Calculated properties

* HfZr2MoC4 in R3m: HSE06 calculated band gap 0.00 eV
* Mg2YPt9 in P4/mmm, In substituting for Mg, 1 in 4: HSE06 density of states within about 0.4 eV of the Fermi energy 0.588 states/eV per atom